Computed values

## low-density non-crystalline InGaZnO4 (mass density 5.24 g/cm³), O atom (neighbours Ga at 1.83 Å (which has 4 O), Zn at 1.90 Å (3 O), In at 2.08 Å (6 O); 2.93 Å from the defect) at an O vacancy (charge 0; the missing O was bonded to 2 Ga and 2 Zn; nearest metals Ga at 1.5 Å, Ga at 1.6 Å, Zn at 2.5 Å, Zn at 3.3 Å and Zn at 3.6 Å)
HSE06 ΔSCF on r2SCAN geometries results
remark: not checked against measurements; a learned potential made the glass
ΔBE(O 1s) relative to the O mean in the defect-free film: -0.61 eV